First-principles data

According to HSE06 on r2SCAN+rVV10 geometries, the 180° domain wall on (010) in polar orthorhombic (Pca21) ZrO<sub>2</sub> (with the tetragonal pattern reversed and the polar layers in register, which is locally Pbca, at -3% biaxial strain across the polar axis) (remark: not checked against measurements) has a domain wall energy of -62.1 mJ/m² and a barrier for the whole wall to move one step with oxygen crossing the cation plane of 175.9 mJ/m².